DFT results

TASK on r²SCAN geometries run on Zr-doped InP (F-43m, 6.1×10²⁰ cm⁻³, 3.12% of In sites substituted), periodic array of neutral dopants, at the undoped r2SCAN+rVV10 lattice, site symmetry -42m, no spin-orbit coupling (remark: not checked against measurements; another form is close in energy, and other methods may prefer it; other states lie between the host-like edges) finished: computed minimum filled-to-empty band gap E_gap of the doped material across the Brillouin-zone sampling points = 0.385 eV
LAK on r²SCAN geometries run on Pb-doped InSb (F-43m, 4.5×10²⁰ cm⁻³, 3.12% of In sites substituted), periodic array of neutral dopants, at the undoped r2SCAN+rVV10 lattice, no spin-orbit coupling (remark: not checked against measurements; a negative gap means that bands overlap; its carriers are neither clearly free nor bound) finished: computed minimum filled-to-empty band gap E_gap of the doped material across the Brillouin-zone sampling points = -0.488 eV